Simulation summary

AM05 predicts that lutetium nickel antimonide (LuNiSb) (space group F-43m) (fixed TiNiSb cell) has a net spin moment of 0.00 μ_B/atom.
WC predicts that marcasite-type FeSe2 (space group Pnnm) (biaxial ε_∥ = +2.4%, (100) plane) has a strain energy of 15.74 meV atom⁻¹ and an average of the two in-plane principal stresses (tension taken as positive) of 6.418 GPa.